First-principles data

Within r2SCAN meta-GGA, Ni₆SbAs in P4/mmm, No. 123 is found to have a resistivity times mean free path along worst axis of 14.5 ×10⁻¹⁶ Ω m² and a spin polarisation of current of 47 %.